crystal; space group; functional; result
NH4KI2; I41/amd; DFT (r2SCAN); "magnitude of e²qQ/h at the N site 0.091 MHz; highest ν_NQR(N) 0.068 MHz; electric field gradient Vzz at H 3.13 ×10²¹ V/m²; asymmetry parameter of the electric field gradient at H 0.02; magnitude of e²qQ/h at the H site 0.216 MHz; highest ν_NQR(H) 0.163 MHz"
Zr3ZnN; Cmcm; DFT (r2SCAN); "magnitude of e²qQ/h at the N site 0.127 MHz; highest ν_NQR(N) 0.097 MHz"